Calculations on an O atom (bonded to 3 In and 1 Zn; 3.37 Å from the defect) at an O vacancy holding one H (charge +1; as H on metal; the missing O was bonded to 1 In and 3 Zn; nearest metals In at 2.0 Å, Zn at 2.1 Å, Zn at 2.2 Å, Zn at 2.7 Å and Zn at 3.2 Å) in amorphous mixed oxide of indium, gallium and zinc in the atomic proportions 3:1:1 with HSE06 on r2SCAN geometries (remark: such values missed their lab check; a learned potential made the glass) yield a ¹⁷O quadrupole coupling constant (C_Q) of 2.62 MHz. With HSE06 on r2SCAN geometries, we obtain for an O atom (bonded to 1 Ga and 3 Zn; 3.57 Å from the defect) at an O vacancy holding one H (charge -1; as H on metal; the missing O was bonded to 1 In and 3 Zn; nearest metals Zn at 1.6 Å, Zn at 1.8 Å, In at 2.0 Å, Zn at 2.2 Å and Zn at 3.1 Å) in amorphous In-Ga-Zn oxide (In:Ga:Zn = 5:1:6) (remark: such values missed their lab check; a learned potential made the glass; it may ionize in a larger cell; metals trap two of the electrons, and in HSE06 such forms are almost never as stable as charge +1) a ¹⁷O quadrupole coupling constant (C_Q) of -4.04 MHz.